First-principles data

Calculations on a Si atom (bonded to 4 C at 1.78 to 1.89 Å; 2.6 Å from the defect's centre; 3.6 Å into the 4H-SiC from the interface at the C face (000-1) of 4H-SiC) at interstitial C (charge 0; spin moment 2 μB; 6.1 Å into the 4H-SiC from the interface at the C face (000-1) of 4H-SiC) in a stack of SiO2/4H-SiC structure with polar interfaces with HSE06 (remark: one small model of the interface) yield a ground-state Si partial charge from intrinsic atomic orbitals of 1.06 e.